Simulation summary

1. (311) Ir2La surface in Fd-3m, no. 227: r2SCAN E_vac − EF 3.30 eV
2. (110) Ba3O2 surface in I41md, no. 109: r2SCAN E_vac − EF 2.07 eV
3. (021) Th3CoTe2 surface in C2/m, no. 12, spin-restricted: r2SCAN E_vac − EF 3.38 eV
4. Sc10In3Te3 in P-62m, (10-10) surface: r2SCAN+rVV10 E_vac − EF 4.20 eV
5. (105) Th5AsS4 surface in Immm, no. 71: PBEsol E_vac − EF 2.47 eV
6. (110) Co3Fe2Si surface in Cmmm, no. 65: r2SCAN E_vac − EF 4.66 eV
7. (001) Hf4BN2 surface in C2/m, no. 12: r2SCAN E_vac − EF 3.53 eV
8. (110) B2 osmium monosilicide surface: r2SCAN E_vac − EF 5.11 eV